DFT results

r²SCAN+rVV10 run on antimony selenide (space group C2/m) finished: 5s orbital population per Sb atom (occupied states) = 1.9, centre of gravity of the occupied Sb 5s states with respect to the top of the valence band = -8.56 eV, 5p orbital population per Sb atom (occupied states) = 2.5, 4p orbital population per Se atom (occupied states) = 4.4, centre of gravity of the occupied Se 4p states with respect to the top of the valence band = -2.81 eV
r2SCAN meta-GGA run on TbPdGe2 (space group Immm) finished: reflectivity for light of wavelength 450 nm = 49 %, reflectivity for light of wavelength 550 nm = 51 %, reflectivity for light of wavelength 633 nm = 53 %, reflectivity for light of wavelength 650 nm = 53 %